DFT results

Within PBEsol, Hg3ZnTe4 (R3m) is found to have a ΔE$_f$ of -0.19 eV atom⁻¹.
Cr$_4$Al(110) surface (I4/m) (4.5 Å film) was studied in rMGGAC (remark: doubtful), where its vacuum work function equals 3.92 eV.
Within PBEsol, Mg substituting for Ag ($\mathrm{Mg_{Ag}}$) in Ba$_2$AgZn$_4$Ge$_3$ (P$\bar{4}$m2) (1 in 4) is found to have an energy of substitution of 0.06 eV.
Within PET-OMat-S (machine-learned potential), InAl$_5$PAs$_5$ (Cm) is found to have a Debye temperature from elastic constants of 362.8 K.
Cr substituting for Nb ($\mathrm{Cr_{Nb}}$) in A15 Nb$_3$Al (Pm$\bar{3}$n) (1 in 24) was studied in PBEsol, where its energy of substitution equals 0.61 eV.
Y$_2$CoSi$_2$(010) surface (C2/m) (8.2 Å film) was studied in SevenNet-0 (machine-learned potential), where its surface formation energy equals 1.39 J m⁻².
Na substituting for Zr ($\mathrm{Na_{Zr}}$) in ZrTa$_3$Nb$_4$ (P4/mmm) (1 in 4) was studied in MACE-MPA-0 (machine-learned potential), where its energy of substitution equals 2.51 eV.
CoNi$_2$Zn (I4/mmm) was studied in LDA, where its density of states within about 0.2 eV of the Fermi energy equals 1.275 states/eV per atom, its avg. Fermi velocity v$_F$ equals 2.030 10⁵ m/s, its spin polarization near the Fermi level equals -69.30 % and its largest single-site spin moment (m$_{max}$) equals 1.475 Bohr magnetons.
Within LDA, Ta$_4$Mo$_3$(100) surface (C2/m) (10.1 Å film) is found to have a density of states within about 0.2 eV of the Fermi energy of 0.861 states/eV per atom.
In$_2$Al (C2/c) was studied in HISS, where its computed E$_g$ equals 0.00 eV.
Within r2SCAN, Fe substituting for Cr in TaWCr2 (Fm-3m) (1 in 16) is found to have a density of states within about 0.4 eV of the Fermi energy of 0.578 states/eV per atom.
Within HSE06, Co$_2$Ge$_3$(010) surface (C2/c) (7.4 Å film) is found to have a density of states within about 0.2 eV of the Fermi energy of 0.284 states/eV per atom.
A neutral Sc vacancy (site 1 of 3) in Y2Sc3InN6 (Pm) (24-atom cell) was studied in LDA, where its total spin moment m$_s$ of the cell equals 1.02 Bohr magnetons and its largest single-site spin moment (m$_{max}$) equals 0.258 Bohr magnetons.
Cu2SiO3 (Cmc21) was studied in r2SCAN (remark: doubtful: it relaxed to a cell whose proportions differ from the given one's by over 8%), where its electron effective mass m* equals 0.74 m_e.
Within HSE06, KRuO3 (P21/c) is found to have a largest single-site spin moment (m$_{max}$) of 0.494 Bohr magnetons.
Within r2SCAN+D3(BJ), a neutral Y-on-Al antisite defect ($\mathrm{Y_{Al}}$) in YAlSn$_2$ (P4/mmm) (32-atom cell) is found to have a density of states within about 0.4 eV of the Fermi energy of 0.436 states/eV per atom.
Within HSE06, a neutral vacant S site ($\mathrm{Va_{S}}$) (site 3 of 5) in Cd$_2$Zn$_6$S$_5$Se$_3$ (P3m1) (48-atom cell, from the pure elements) is found to have a ΔE$_f$ of 4.09 eV.
Within r2SCAN+SOC, the (110) surface of LaN2 (Fm-3m) (8.1 Å film) is found to have a surface formation energy of -2.11 J m⁻².
A neutral Al-on-Ga antisite defect ($\mathrm{Al_{Ga}}$) (site 3 of 3) in Ga$_3$AlNAs$_3$ (Pm) (32-atom cell, from the pure elements) was studied in SevenNet-l3i5 (machine-learned potential), where its ΔE$_f$ equals -0.79 eV.
Within HSE06, As substituting for Ge ($\mathrm{As_{Ge}}$) in Rb$_2$CdGe (Cmcm) (1 in 8) is found to have a computed largest gap near E$_F$ of 0.428 eV and a computed gap between the highest occupied and lowest unoccupied levels of 0.000 eV.
Sc$_8$Hf$_2$Zr (P$\bar{1}$) was studied in LDA, where its computed E$_g$ equals 0.00 eV.
The (11-20) surface of Y2C (P-3m1) (3.5 Å film) was studied in r2SCAN (remark: doubtful), where its density of states within about 0.2 eV of the Fermi energy equals 1.046 states/eV per atom.
Mn$_4$Co$_8$Sn$_3$Pb (Pm$\bar{3}$m) was studied in r2SCAN+rVV10, where its volume per atom equals 13.2 Å³/atom.
Within PBEsol0, a Mn substitutional ($\mathrm{Mn_{Ge}}$) (site 1 of 2) in ST12 Ge (1 in 48) (remark: doubtful) is found to have a computed largest gap near E$_F$ of 0.780 eV and a computed gap between the highest occupied and lowest unoccupied levels of 0.780 eV.
Within r2SCAN, infinite-layer CaFeO$_2$ (P4/mmm) is found to have a ρ$_{calc}$ of 4.547 g cm⁻³, a mean distance to the closest neighbouring atom of 2.267 Å, a mean nearest-neighbour (NN) distance of calcium for a coordination number of 6 of 2.269 Å and a mean nearest-neighbour (NN) distance of iron for a coordination number of 6 of 2.269 Å.
Within r2SCAN, β-AgGaO$_2$(010) surface (10.6 Å film) is found to have a CBM depth below vacuum of 5.44 eV.
Within PBEsol, Br substituting for Te ($\mathrm{Br_{Te}}$) (site 1 of 2) in Y$_8$GeP$_3$Te$_4$ (R$\bar{3}$m) (1 in 8) is found to have a density of states within about 0.4 eV of the Fermi energy of 0.340 states/eV per atom.
A neutral vacant Tl site ($\mathrm{Va_{Tl}}$) in TlGeF$_2$Br (P$\bar{1}$) (30-atom cell, from the pure elements) was studied in r2SCAN (remark: doubtful: it includes the strain energy of another functional's geometry), where its ΔE$_f$ equals 2.46 eV.
Within PBEsol, Ta$_3$WMo$_8$ (Immm) is found to have a ΔE$_f$ of -0.13 eV atom⁻¹.
Within r2SCAN, a (110) slab of CrMnAl$_2$ (about 10 Å thick, with In for the outermost Al) (remark: doubtful) is found to have a magnetization M of 0.02 μB per atom.
Within AM05, the (010) surface of Y3Co2Sn3 (C2/m) (4.3 Å film) (remark: doubtful: it includes the strain energy of another functional's geometry) is found to have a surface formation energy of 1.52 J m⁻².
Sc$_2$ZrS$_3$ (P6$_3$/mmc) was studied in HSE06, where its density of states within about 0.4 eV of the Fermi energy equals 0.341 states/eV per atom.